Computed values

formula; symmetry; case; theory; energy relative to the unstrained structure [meV atom⁻¹]; τ_shear [GPa]
LaZn4; Cmcm; +3.6% shear strain between [001] and [100]; MACE-MPA-0 (machine-learned potential); 3.113; 1.373